Al2GaTe3 [C2/m] was studied in r²SCAN, where its density of states within about 0.4 eV of the Fermi level equals 0.315 states/eV per atom. Within r2SCAN+D3(BJ), monoclinic TiPt3Se8 [P2/m, no. 10] is found to have a lattice constant a of 6.341 Å, a lattice constant b of 3.687 Å, a lattice constant c of 11.09 Å, a density of 8.099 g/cm³, a mean distance to the nearest neighbour of 2.522 Å and a β of the conventional cell of 90.45 °. The (11-20) surface of rhombohedral CoCu2Al [R3m, no. 160] (t_film = 3.9 Å) was studied in r²SCAN (remark: doubtful: it includes the strain energy of another functional's geometry), where its surface energy equals 1.71 J/m². The (010) surface of orthorhombic MgVO3 [Cmcm, no. 63] (t_film = 20.3 Å) was studied in r2SCAN+rVV10, where its largest spin moment on one atom equals 0.800 μB. rhombohedral La2PAs [R-3m, no. 166] was studied in vdW-DF-C09, where its density of states within about 0.2 eV of the Fermi level equals 0.117 states/eV per atom. Within rev-vdW-DF2, the (11-20) surface of hexagonal Hf4C2AsSe [P-6m2, no. 187] (t_film = 8.5 Å) (remark: doubtful: it includes the strain energy of another functional's geometry) is found to have a surface energy of 2.40 J/m². Sn substituting for Al in CuZn2AlTe4 [I-42m] (1 in 5) was studied in HSE, where its calculated widest gap near the Fermi level equals 0.809 eV, its calculated gap between filled and empty levels equals 0.416 eV, its net spin moment of the cell equals 1 μB and its largest spin moment on one atom equals 0.137 μB. Within HSE, Cr substituting for Cu in infinite-layer SrCuO2 [P4/mmm] (1 in 8) (remark: doubtful: differences from other cells or methods may come from unequal k-meshes, smearings or other settings) is found to have a largest spin moment on one atom of 3.063 μB. The (110) surface of cubic MgZrPdCu [F-43m, no. 216] (t_film = 11.3 Å) was studied in GGA-PBEsol, where its surface energy equals 1.53 J/m². Within r²SCAN, a Sn atom occupying a Ge lattice site in tetragonal Sc4Ge2O [I4/mmm, no. 139] (site fraction 1/10) is found to have a density of states within about 0.4 eV of the Fermi level of 0.749 states/eV per atom. A Lu atom occupying a Sc lattice site in cubic LiScAuAl [F-43m, no. 216] (site fraction 1/8) was studied in PET-OMat-S (machine-learned potential), where its substitution energy equals 0.13 eV. monoclinic Zr4GaGe7 [C2, no. 5] was studied in HSE, where its density of states within about 0.4 eV of the Fermi level equals 0.193 states/eV per atom. Within HSE, Hg2Zn3CdS2Se4 [P1] is found to have an elastic Debye temperature of 221.6 K. The neutral Ag vacancy (site 2 of 2) in tetragonal AuAg3 [I4/mmm, no. 139] (32-atom simulation cell, Au-rich chemical potentials) was studied in r²SCAN, where its formation energy equals 0.79 eV. Within r2SCAN+D4, the neutral Ga vacancy (next to 10 Al and 2 Ga) in monoclinic Ga5Al7 [C2/m, no. 12] (36 atoms per supercell) is found to have a density of states within about 0.4 eV of the Fermi level of 0.375 states/eV per atom. A neutral B interstitial defect in monoclinic Sr3Mg2In9 [C2/m, no. 12] (28 atoms per supercell) was studied in r2SCAN+SOC, where its density of states within about 0.4 eV of the Fermi level equals 0.327 states/eV per atom. Within r2SCAN+rVV10, the neutral S vacancy (site 4 of 4) in monoclinic SnGeSSe [Pm, no. 6] (32-atom cell, μ_i = μ_i(pure element)) (remark: doubtful: it includes the strain energy of another functional's geometry) is found to have a formation energy of 1.76 eV. The (101) surface of tetragonal Mg5Pd [P4/mmm, no. 123] (t_film = 12.4 Å) was studied in SevenNet-0 (machine-learned potential), where its surface energy equals 0.73 J/m². Within r²SCAN, monoclinic Nb3Mo5CN7 [Pm, no. 6] is found to have a density of states within about 0.4 eV of the Fermi level of 0.288 states/eV per atom. hexagonal LaPt2Ga [P63/mmc, no. 194] was studied in BEEF-vdW (remark: doubtful: it includes the strain energy of another functional's geometry), where its formation energy equals -0.97 eV per atom. The (001) surface of orthorhombic SrCa2Te3 [Immm, no. 71] (t_film = 6.8 Å) was studied in GGA-PBEsol, where its surface energy equals 0.76 J/m². Within optB88-vdW, monoclinic Ga4AlN3P2 [C2, no. 5] is found to have a calculated widest gap near the Fermi level of 1.389 eV and a calculated gap between filled and empty levels of 1.389 eV. Within r²SCAN, orthorhombic Rh2AgZn3 [Cmmm, no. 65] is found to have a lattice constant a of 4.227 Å, a lattice constant b of 12.73 Å, a lattice constant c of 3.096 Å, a density of 10.16 g/cm³, a mean distance to the nearest neighbour of 2.579 Å and a shortest distance between two atoms of 2.561 Å. Within r²SCAN, the (100) surface of BaRuRhP2 [I-4m2] (4.0 Å film) is found to have a work function of 4.28 eV.